Computed values

Calculations on CuAlOSe (P4/nmm, #129) (P = 0.5 GPa) with HSE03 yield an electronic density of states near the Fermi level (within about 0.2 eV) of 0.137 states/eV per atom.